At the HSE06 level, the (Va_O–Va_Si) defect complex in α-quartz SiO2 (space group P3_221, no. 154) (net spin 1 μB at charge +1 and 0 μB at charge 0) (remark: one charge is never the lowest (negative U)) shows a generalized coordinate change ΔQ, charge states +1/0 of 3.30 amu^½ Å and a peak atomic displacement for the +1/0 charge-state pair of 0.27 Å. According to HISS, P_O in m-HfO2 (on the O site with 3 Hf neighbours at a mean 2.08 Å, net spin 0 μB at charge +5 and 1 μB at charge +4, in a metastable form at charge +4) (remark: it has rearranged away from the named sites; one charge is never the lowest (negative U); an unsure charge correction) has a generalized coordinate change ΔQ, charge states +5/+4 of 4.79 amu^½ Å and a peak atomic displacement for the +5/+4 charge-state pair of 0.42 Å. According to r2SCAN, interstitial As in diamond cubic Si (space group Fd-3m) (net spin 0 μB at charge +1 and 1 μB at charge 0) has a generalized coordinate change ΔQ, charge states +1/0 of 6.91 amu^½ Å and a peak atomic displacement for the +1/0 charge-state pair of 0.66 Å. At the DD-r²SCAN level, Se on O's site in InGaZnO4 (space group P2/m) (with its cations ordered, on the O site with 2 Ga + 2 Zn neighbours at a mean 2.03 Å, net spin 0 μB at charge +2 and 1 μB at charge +1) (remark: one charge is never the lowest (negative U)) shows a generalized coordinate change ΔQ, charge states +2/+1 of 11.24 amu^½ Å and a peak atomic displacement for the +2/+1 charge-state pair of 0.79 Å. At the r2SCAN level, Te_O in monoclinic ZrO2 (on the O site with 3 Zr neighbours at a mean 2.09 Å, net spin 0 μB at charge +8 and 1 μB at charge +7) (remark: it has rearranged away from the named sites; one charge is never the lowest (negative U); an unsure charge correction) shows a generalized coordinate change ΔQ, charge states +8/+7 of 7.03 amu^½ Å and a peak atomic displacement for the +8/+7 charge-state pair of 0.82 Å. At the HISS level, the (Va_N–Va_Si) defect complex in beta-Si3N4 (space group P6_3/m, no. 176) (on the N site with 3 Si neighbours at a mean 1.74 Å, net spin 1 μB at charge 0 and 0 μB at charge -1, in a metastable form at charge 0) shows a generalized coordinate change ΔQ, charge states 0/-1 of 0.97 amu^½ Å and a peak atomic displacement for the 0/-1 charge-state pair of 0.10 Å. According to HSE06, Ir_i in 4H-SiC (net spin 1 μB at charge 0 and 0 μB at charge -1) has a generalized coordinate change ΔQ, charge states 0/-1 of 2.48 amu^½ Å and a peak atomic displacement for the 0/-1 charge-state pair of 0.18 Å. According to HSE06, hydrogen interstitial near the heterointerface of an amorphous Al2O3 film on amorphous InGaZnO4 (0.8 Å into the amorphous InGaZnO4 from interface 1, bonded to 1 O at charge +1, bonded to 1 Ga + 1 Zn at charge -1) (remark: one site in one model; one charge is only metastable; this method missed its lab check; includes rebonding) has an offset ΔQ of the potential energy minima in the configuration coordinate diagram, +1/-1 of 17.1 amu^½ Å. According to r2SCAN, O_i in hexagonal GaN (net spin 1 μB at charge -1 and 0 μB at charge -2, in a metastable form at charge -1) (remark: one charge is never the lowest (negative U)) has a generalized coordinate change ΔQ, charge states -1/-2 of 2.39 amu^½ Å and a peak atomic displacement for the -1/-2 charge-state pair of 0.17 Å. At the HSE06 level, near-interfacial oxygen vacancy in the Al2O3/Al0.25Ga0.75N(0001) system (1.1 Å into the amorphous Al2O3 from interface 1, the Ga face, (0001), of Al0.25Ga0.75N against Al2O3, at a site bonded to 2 Al + 1 Ga) (remark: one site in one model; a lower structure may be missing; this method missed its lab check; includes rebonding) shows an offset ΔQ of the potential energy minima in the configuration coordinate diagram, +2/0 of 8.7 amu^½ Å.